First-principles data

compound; space group; system; lab value; theory; electron affinity [eV]
cesium bromide (CsBr); -; thin film exposing the (10-10) face, t ≈ 13 Å, outermost Cs atoms replaced with K; -; HSE06 hybrid DFT; 1.1
Li2SrSe2; P-3m1; (11-20) slab, film 10.7 angstroms in thickness; -; TPSS; 1.9
zinc-blende cadmium selenide; -; (110) slab, film 6.5 angstroms in thickness; CdSe (hexagonal, P63mc): electron affinity = 4.95 eV; PBE0@PBE; 3.6
Ba2SrIn2As4; C2/m; (010) surface, 4.3 Å film; -; DFT-LDA; 2.4
TlMnCl3; Pnma; (001) surface, 21.7 Å film; -; HSE06 hybrid DFT; 3.2
TaOI2; C2/m; atomically thin sheet, 1L; -; r2SCAN+rVV10; 4.0
Pb2CdO2Cl2; C2/m; sheet, 2 layers; -; rev-vdW-DF2; 3.4
ordered LiBa0.5Ca0.5P; P-3m1; (11-20) slab, film 11.0 angstroms in thickness; -; DFT (PBEsol); 2.4